At the LDA level, a free-standing 2D crystal of Ge2SeTe (+2% uniaxial strain in its plane, at right angles to a shortest lattice vector) shows an ionization energy of 4.49 eV.

According to PBE0@PBE, a free-standing 2D crystal of PbBr2 (lead dibromide) has an ionization energy of 7.90 eV.

At the MS2 level, a free-standing 2D crystal of ZrSeTe (+2% biaxial strain in its plane) (remark: doubtful) shows an ionization energy of 5.01 eV.

At the r²SCAN level, a free-standing 2D crystal of GeSe (germanium(II) selenide) shows an ionization energy of 4.32 eV.

At the PBE level, a free-standing 2D crystal of CrS2 (chromium disulfide) shows an ionization energy of 5.86 eV.

At the PBE level, a free-standing 2D crystal of W2MoS3Se3 (+2% biaxial strain in its plane) (remark: doubtful) shows an ionization energy of 5.32 eV.

According to PBE, a free-standing 2D crystal of SnSe (tin(II) selenide) (+1.5% biaxial strain in its plane) has an ionization energy of 4.79 eV.

According to HSE06, a sheet of PbO has an ionization energy of 5.14 eV.

At the PBE level, a free-standing 2D crystal of Mo2SSe3 (+3.2% uniaxial strain along a shortest lattice vector) (remark: doubtful) shows an ionization energy of 5.36 eV.

At the optB86b-vdW level, a free-standing 2D crystal of HfTiS2Se2 (-0.8% biaxial strain in its plane) shows an ionization energy of 5.65 eV.

According to HSE06, a sheet of GaSe has an ionization energy of 6.38 eV.

At the PBEsol level, a free-standing 2D crystal of Si3C5 (remark: doubtful) shows an ionization energy of 4.83 eV.

At the PBE level, a free-standing 2D crystal of SnO2 (tin(IV) oxide) shows an ionization energy of 8.33 eV.

According to LDA, a free-standing 2D crystal of HfZrSn2S8 has an ionization energy of 6.69 eV.

According to PBE, a sheet of LaOBiS2 (+0.8% biaxial strain in its plane) has an ionization energy of 5.34 eV.

According to r2SCAN+rVV10, a free-standing 2D crystal of Zr2SSe3 has an ionization energy of 6.18 eV.